Q: What does DFT-HSE06 give for Cu on Ga's site in wurtzite GaN (space group P63mc) (charge +1, spin 3/2, about C3v symmetry, nucleus: Ga with 4 N at 1.94 to 1.96 Å, 5.2 Å from the atom with the most spin)?
A: The e²qQ/h for ⁶⁹Ga is 6.01 MHz, the η_EFG is 0.00, the spin-up minus spin-down electron count in the atom's Voronoi cell is -0.001 electrons and the PAW-sphere p spin population of the atom is -0.001 electrons.